First-principles data

## low-cristobalite SiO₂(101) (single-silanol coverage: 4.9 nm⁻²), band of the O-H stretch of OH bonded to Hf and Si (one mode per cell) at the reacting site after the step O-Hf(OMe)3* → O-HfH(OMe)2* + H2C=O (earlier: Hf(OMe)4 monomer binds at O-H and loses OMe as MeOH), 1.6 nm² surface cell
PBEsol results
remark: not checked against measurements; another conformer than in r2SCAN+rVV10; the product may have lower forms; rough, from few k-points
in-plane IR intensity per cell (x + y): 180 km/mol